Simulation summary

When polar orthorhombic (Pca21) HfO2 with Pr on 12.5% of the cation sites and compensating vacancies on 3.12% of the O sites (stress-free, one quasi-random Hf28Pr4O62 cell) is calculated with DFT-LDA (remark: the polar phase is strongly distorted), the average clamped static dielectric constant is 24.2, the static dielectric constant along the long a axis at fixed strain is 21.2, the static dielectric tensor component ε22 at constant strain is 25.7 and the static dielectric constant along the polar c axis at fixed strain is 25.6.
We ran DFT (PBEsol) on polar orthorhombic (Pca21) Hf0.5Zr0.5O2 ((111) film at +1% biaxial strain, one quasi-random Hf16Zr16O64 cell) (remark: not checked against measurements) and found that its average clamped static dielectric constant is 25.3, its film k value (static, out-of-plane, fixed strain) is 24.6, its one third of the trace of the optical dielectric tensor is 5.33, its static dielectric constant along the long a axis at fixed strain is 21.9, its static dielectric tensor component ε22 at constant strain is 28.1 and its static dielectric constant along the polar c axis at fixed strain is 25.9.